Calculated properties

optB88-vdW//rev-vdW-DF2 predicts that H2* dissociation to 2 H* on CH3/Ru(0001) at a coverage of 6.9 CH3/nm² (A = 1.02 nm²) (remark: not checked against measurements) has a reaction energy with each species adsorbed separately of -0.26 eV. r2SCAN+rVV10 predicts that the etch step CF3I(g) → CF3 (on 1 Ga) + I (on 1 Ga), where the CF3 is held only through its F, with no bond from its C to the surface (CF3I breaking its C-I bond) on bare GaN(10-10) (0.99 nm² cell) (remark: a far lower form of the product probably exists) has a Δμz per cell (surface with adsorbed products − initial surface, z pointing out of the surface) of -0.19 e Å. r2SCAN+rVV10 predicts that a gain peak (mostly the wag of CH2 bonded to C and O) in the infrared difference spectrum (after less before, reacting groups only, field normal to the surface, 20 cm-1 line width) of the step O-H* + Hf(OEt)4 → O-Hf(OEt)3* + EtOH on α-cristobalite SiO2(101) with 4.9 single silanols per nm² (1.6 nm² cell) (remark: such values missed their lab check in r2SCAN+rVV10; the product may have lower forms) has a ν̃_harm of 1394 cm-1. HISS gives interstitial C near the interface of SiO2 on the polar faces of 4H-SiC (model 3) (4.8 Å into the amorphous SiO2 from interface 1, the Si face, (0001), of 4H-SiC against SiO2, bonded to 1 O + 1 Si at charge +2, bonded to 1 O + 2 Si at charge -2) (remark: one site in one model; shallow levels aren't counted; includes a wider rearrangement of the stack; the defect moves or rebonds away from this site; its depth differs with its charge) an equilibrium defect charge at EF − EV = 0, referenced to the 4H-SiC valence band of 2 e and a thermodynamically stable charge state with the Fermi level at the 4H-SiC CBM of 0.00 e. r2SCAN+rVV10 predicts that the reaction Hf-N + H2 → Hf-H + H-N of one molecule with one Hf-N bond in amorphous Hf2Si2O5N2 (at one 2.01 Å bond picked for a low transition state, with the attacked Hf bonded to 3 O and 2 N, and the leaving N to 4 Hf at angles of 96°, 103° and 151° to the bond, with the molecule beside it, before it reacts) (remark: a learned potential made the glass) has a Hf(attacked)–N(leaving) distance of 2.01 Å, an interatomic distance from the attacked Hf center to the attacking H of the reacting molecule of 2.75 Å, a H–H separation between the attacking and transferring atoms of the molecule of 0.76 Å and a leaving N–transferred H separation of 2.61 Å. DD-RSH-CAM gives interstitial platinum (Pt_i) in monoclinic WO3 (P21/c) (remark: a lower state may be missing; spin-orbit coupling matters here, and is left out; less sure for a partly filled d or f shell; an unsure finite-size correction; the carriers may be the host's own; a charge may not be stable; this method missed its lab check) a (6+/5+) charge transition level above the VBM of 0.95 eV and a (6+/5+) charge transition level below the CBM of 2.91 eV. LAK on r2SCAN geometries gives an O atom (bonded to 4 In; to 3 In and 1 Zn without the defect; 2.44 Å from the defect) at an O vacancy with one H 2.3 Å away (charge -1; as H on metal; the missing O was bonded to 1 In and 3 Zn; the metals nearest to the vacant site are In at 1.5 Å, Zn at 1.7 Å, Zn at 1.9 Å, Zn at 2.4 Å and Zn at 3.4 Å) in amorphous In-Zn oxide (In:Zn = 1:1) (remark: such values missed their lab check; a learned potential made the glass; it may ionize in a larger cell; metals trap two of the electrons, and in HSE06 such forms are almost never as stable as charge +1) a ¹⁷O QCC (C_Q) of 3.05 MHz. r2SCAN+rVV10 gives the reaction OH* → O* + H* (ligand's decomposition on a metal; following H2O → OH* + H) on uncovered Pt(111) surface (surface supercell of 1.07 nm²) (remark: not checked against measurements; its electronic state is in doubt) an activation energy of 1.07 eV and an Ea,rev of 0.85 eV. DFT-r2SCAN gives an ordered alloy with La substituting for 1 of 16 W atoms in W (Im-3m) (W15La (Pm-3m), neutral cell, [100] uniaxial tension with lateral and shear stresses relaxed) a bond length d of the most stretched W–W pair at a tensile strain of 12.5% of 3.797 Å and a bond length d of the most stretched W–W pair at a tensile strain of 15% of 3.943 Å. r2SCAN+rVV10//rev-vdW-DF2 gives NO adsorbed on Hf/N-terminated HfN(100) (remark: the same calculation in rev-vdW-DF2 missed its lab check) an adsorption energy, with more negative values meaning stronger binding of -3.33 eV and a reaction energy to form it from the gases NH3, H2O and H2 of 1.13 eV. DFT-r2SCAN gives an In atom (bonded to 5 O at 2.08 to 2.26 Å) (the higher in coupling of 2 such) in amorphous indium-gallium oxide (1:1 In:Ga) (sample 8, generated by quenching, no defect introduced) (remark: such values missed their lab check, which had only other elements; a learned potential made the glass) a ¹¹⁵In NMR quadrupolar coupling parameter C_Q of 241 MHz and an EFG asymmetry parameter η of 0.62. r2SCAN+rVV10 predicts that a single Ti adatom on Ti(0001) under 3% of biaxial compression (remark: not checked against measurements; the clean slab's structure differs between functionals) has an adatom migration barrier for hopping in the most favourable direction of 0.233 eV. r2SCAN ΔSCF gives a substitutional bismuth atom adjacent to a substitutional sulfur atom (Bi_Ge–S_Ge) in diamond-cubic Ge (Fd-3m) (at the measured lattice, charge +1, atom: Ge with 1 S at 2.40 Å and 3 Ge at 2.44 to 2.47 Å, 2.4 Å from the defect) (remark: such values missed their lab check; one k-point can split like atoms by about 0.3 eV) a Ge 2p core-level binding energy shift from the defect-free crystal of 0.71 eV, a Ge 2p initial-state CLS vs. defect-free bulk of 0.72 eV and a core-hole screening component of the germanium 2p XPS chemical shift vs. the defect-free crystal of -0.01 eV. HISS predicts that a tellurium-on-oxygen substitution (Te_O) in bixbyite In2O3 (Ia-3) (spin magnetic moments of 0 and 1 μB in charge states +6 and +5, respectively, metastable in charge state +6) (remark: it has rearranged away from the named sites; a lower state was found; one charge is never the lowest (negative U); an unsure charge correction; one vibration describes it poorly; from an extrapolated curve; such barriers missed their lab check, and real ones can be far lower) has a classical e⁻ capture barrier (CCD curve crossing, q_initial = +6) of 0.10 eV and a non-radiative electron-capture barrier by Marcus theory, starting from charge state +6 of 0.02 eV. HSE06 on r2SCAN geometries predicts that an O atom (bonded to 1 In and 3 Zn; 3.77 Å from the defect) at an O vacancy holding one H (charge -1; as H on metal; the missing O was bonded to 2 In and 2 Zn; nearest metals Zn at 1.9 Å, In at 1.9 Å, Zn at 2.4 Å, In at 2.6 Å and Zn at 3.0 Å) in amorphous In-Zn oxide (In:Zn = 1:2) (remark: such values missed their lab check; a learned potential made the glass; it may ionize in a larger cell; metals trap two of the electrons, and in HSE06 such forms are almost never as stable as charge +1) has a ¹⁷O QCC (C_Q) of -2.60 MHz. binary-encounter-Bethe (BEB) theory on G0W0 levels//ωB97X-D3(BJ) predicts that gaseous AlMeCl (name: chloro(methyl)aluminium) (remark: not checked against measurements) has a total electron ionization cross section at 10 eV of 0.307 Å², a total electron ionization cross section at 12 eV of 0.682 Å², a total electron ionization cross section at 15 eV of 2.11 Å², a total electron ionization cross section at 20 eV of 4.73 Å², a total electron ionization cross section at 30 eV of 7.90 Å² and a total electron ionization cross section at 50 eV of 10.0 Å². LAK on r2SCAN geometries predicts that an O atom (bonded to 4 In; to 3 In without the defect; 3.34 Å from the defect) at an O vacancy (charge +2; the missing O was bonded to 3 In and 1 Zn; nearest metals Zn at 2.1 Å, In at 2.4 Å, In at 2.5 Å, In at 2.6 Å and In at 3.1 Å) in amorphous In-Zn oxide (In:Zn = 5:1) (remark: such values missed their lab check; a learned potential made the glass) has a ¹⁷O QCC (C_Q) of 1.68 MHz. ωB97M-V//ωB97X-D3(BJ) gives the gas-phase dissociative electron attachment e⁻ + MoCl(PMe3) → Mo(PMe3)⁻ (as loosely held pieces) + Cl (remark: not checked against measurements) a thermochemical onset at 0 K of 4.61 eV. PBEsol on HSE06 geometries predicts that a scandium-on-silicon substitution adjacent to the carbon self-interstitial (Sc_Si–C_i) in 4H-SiC (4H polytype, charge -2, spin 1/2, on the quasi-cubic site of Si, about Cs symmetry, nucleus: C with 4 Si at 1.87 to 1.90 Å, 3.04 Å from the atom with the most spin, mean of 2 alike) has a carbon-13 contact hyperfine coupling of 23.3 MHz, a b(¹³C) (where A∥ = a + 2b) of 1.13 MHz and a local spin population from Voronoi analysis of 0.014 electrons. optB88-vdW//rev-vdW-DF2 gives the reaction MoBr3* → MoBr2* + Br* on Mo/Si-terminated tetragonal MoSi2(110) (remark: the same calculation in rev-vdW-DF2 missed its lab check; no saddle, and the path may rise further; the top lies below the separated reactants or products) a barrier along the proposed path, relative to the adsorbed reactant of 0.06 eV. r2SCAN ΔSCF on r2SCAN+rVV10 geometries gives an F atom (bonded to 2 Cu of the surface) of adsorbed atomic F on Cu(100) (clean surface) (adsorbed at an areal density of 0.99/nm²) (remark: not checked against measurements) a F 1s binding energy shift relative to F bonded to H in gas-phase HF (work function of the adsorbate-free surface added) of -6.92 eV, a F 1s BE shift, initial-state part (adsorbate-free surface WF added, reference: F bonded to H in gas-phase HF) of -1.35 eV and an electronic relaxation part of the work-function-corrected fluorine 1s XPS shift vs. F attached to H in HF vapour (Φ of the adsorbate-free surface added) of -5.57 eV. r2SCAN ΔSCF on r2SCAN+rVV10 geometries predicts that an O atom (in OH; bonded to H, and to 3 La of the surface; donating an H bond to O) of reacted H2O2 (split into 2 × OH (on La)) on pristine hexagonal La2O3(0001) (adsorbed at an areal density of 0.83/nm²) (remark: not checked against measurements; other products may be lower; a little less sure, as it converged slowly) has an O 1s CLS vs. gaseous H2O2 (O site bonded to H and O) of -5.74 eV and a final-state (screening) part of the O 1s shift relative to O bonded to H and O in gaseous H2O2 of -2.97 eV. DFT-PBEsol gives polar orthorhombic (Pca21) Hf0.5Zr0.5O2 with N on 3.12% of the anion sites and compensating vacancies on 1.56% of the O sites (clamped to the polar phase's (001) plane at 0% biaxial strain, in its own lowest orientation, one quasi-random Hf16Zr16O61N2 cell) (remark: not checked against measurements) a min(apc, bpc, cpc) of 5.036 Å, an intermediate edge length of the pseudocubic cell of 5.074 Å and a largest of the three pseudocubic cell lengths of 5.239 Å. PBEsol on rescaled r2SCAN geometries predicts that a free-standing 1.34 nm thick (0001) film of Re (P63/mmc) (6 atomic layers, 300 K, current along [1-100]) (remark: not checked against measurements) has a G_ball/W (ΔEF = -0.2 eV) of 24.9 G₀/nm, a G_ball/W (ΔEF = -0.1 eV) of 22.9 G₀/nm, a G_ball/W (ΔEF = +0.1 eV) of 19.0 G₀/nm and a G_ball/W (ΔEF = +0.2 eV) of 17.0 G₀/nm.